| formula | case | functional | remark | result |
|---|---|---|---|---|
| reaction ZnCl2(g) + SiH4(g) → Zn(SiH3)Cl(g) + HCl(g) | - | transition-state theory with Eckart tunneling on PW6B95-D3(BJ)//ωB97X-D3(BJ) | not checked against measurements | log10 of the rate constant in cm³ molecule⁻¹ s⁻¹ (100 °C, high-pressure limit) -32.2; log10 of the rate constant in cm³ molecule⁻¹ s⁻¹ (200 °C, high-pressure limit) -27.9; log10 of the rate constant in cm³ molecule⁻¹ s⁻¹ (300 °C, high-pressure limit) -24.9; log10 of the rate constant in cm³ molecule⁻¹ s⁻¹ (400 °C, high-pressure limit) -22.9 |
| gas-phase abstraction from AlF3 by CH3 to form AlF2 and CH3F | - | transition-state theory with Eckart tunneling on ωB97M-V//ωB97X-D3(BJ) | - | log10 of the rate constant in cm³ molecule⁻¹ s⁻¹ (100 °C, high-pressure limit) -39.3; log10 of the rate constant in cm³ molecule⁻¹ s⁻¹ (200 °C, high-pressure limit) -33.5; log10 of the rate constant in cm³ molecule⁻¹ s⁻¹ (300 °C, high-pressure limit) -29.8; log10 of the rate constant in cm³ molecule⁻¹ s⁻¹ (400 °C, high-pressure limit) -27.1 |
| gas-phase abstraction reaction of H atoms with SiH3Cl to give SiH3 and HCl | - | transition-state theory with Eckart tunneling on PBE0-D3(BJ)//ωB97X-D3(BJ) | a lower saddle may exist | log10 of the rate constant in cm³ molecule⁻¹ s⁻¹ (100 °C, high-pressure limit) -19.4; log10 of the rate constant in cm³ molecule⁻¹ s⁻¹ (200 °C, high-pressure limit) -17.5; log10 of the rate constant in cm³ molecule⁻¹ s⁻¹ (300 °C, high-pressure limit) -16.2; log10 of the rate constant in cm³ molecule⁻¹ s⁻¹ (400 °C, high-pressure limit) -15.2 |
| gas-phase abstraction from SiH2Cl2 by SiH3 to form SiH2Cl and SiH3Cl | - | transition-state theory with Eckart tunneling on r²SCAN-D4//ωB97X-D3(BJ) | - | log10 of the rate constant in cm³ molecule⁻¹ s⁻¹ (100 °C, high-pressure limit) -22.2; log10 of the rate constant in cm³ molecule⁻¹ s⁻¹ (200 °C, high-pressure limit) -20.3; log10 of the rate constant in cm³ molecule⁻¹ s⁻¹ (300 °C, high-pressure limit) -19.0; log10 of the rate constant in cm³ molecule⁻¹ s⁻¹ (400 °C, high-pressure limit) -18.1 |
| the gas-phase reaction Si(OCH3)3(CH2CH2CH3) + SiH(OSiH3)3 → Si(OCH3)2(CH2CH2CH3)(Si(OSiH3)3) + CH3OH | second reactant: a molecular model of a hydride; surface modeled: silica | transition-state theory with Eckart tunneling on r²SCAN-D4//ωB97X-D3(BJ) | not checked against measurements | log10 of the rate constant in cm³ molecule⁻¹ s⁻¹ (100 °C, high-pressure limit) -50.3; log10 of the rate constant in cm³ molecule⁻¹ s⁻¹ (200 °C, high-pressure limit) -43.2; log10 of the rate constant in cm³ molecule⁻¹ s⁻¹ (300 °C, high-pressure limit) -38.5; log10 of the rate constant in cm³ molecule⁻¹ s⁻¹ (400 °C, high-pressure limit) -35.2 |
| gas-phase reaction Si(CH3)3(NHSi(CH3)3) + Si(OH)(CH3)(OSiH3)2 → Si(CH3)(OSiH3)2(OSi(CH3)3) + Si(CH3)3(NH2) | second reactant: a molecular model of a silanol beside a methyl; surface modeled: a low-k organosilicate | transition-state theory with Eckart tunneling on PBE0-D3(BJ)//ωB97X-D3(BJ) | not checked against measurements | log10 of the rate constant in cm³ molecule⁻¹ s⁻¹ (100 °C, high-pressure limit) -26.6; log10 of the rate constant in cm³ molecule⁻¹ s⁻¹ (200 °C, high-pressure limit) -24.9; log10 of the rate constant in cm³ molecule⁻¹ s⁻¹ (300 °C, high-pressure limit) -23.7; log10 of the rate constant in cm³ molecule⁻¹ s⁻¹ (400 °C, high-pressure limit) -22.9 |
| gas-phase reaction SiCl(CH3)3 + SiH(OSiH3)3 → Si(CH3)3(Si(OSiH3)3) + HCl | second reactant: a molecular model of a hydride; surface modeled: silica | transition-state theory with Eckart tunneling on PBE0-D3(BJ)//ωB97X-D3(BJ) | not checked against measurements | log10 of the rate constant in cm³ molecule⁻¹ s⁻¹ (100 °C, high-pressure limit) -43.5; log10 of the rate constant in cm³ molecule⁻¹ s⁻¹ (200 °C, high-pressure limit) -37.4; log10 of the rate constant in cm³ molecule⁻¹ s⁻¹ (300 °C, high-pressure limit) -33.4; log10 of the rate constant in cm³ molecule⁻¹ s⁻¹ (400 °C, high-pressure limit) -30.5 |
| gas-phase oxidative addition of HCl to CoCl2 to form CoHCl3 | - | transition-state theory with Eckart tunneling on ωB97M-V//ωB97X-D3(BJ) | this method missed its lab check on rates; in ωB97M-V at 300 °C it's limited by the product's own Gibbs energy, so only an upper bound; spin-contaminated; a species has a lower, rearranged form; needs a change of spin, so may be far slower; may be far slower at low pressure; a path in another spin may be far faster | log10 of the rate constant in cm³ molecule⁻¹ s⁻¹ (100 °C, doublet path, high-pressure limit) -45.5; log10 of the rate constant in cm³ molecule⁻¹ s⁻¹ (200 °C, doublet path, high-pressure limit) -38.4; log10 of the rate constant in cm³ molecule⁻¹ s⁻¹ (300 °C, doublet path, high-pressure limit) -33.7; log10 of the rate constant in cm³ molecule⁻¹ s⁻¹ (400 °C, doublet path, high-pressure limit) -30.4 |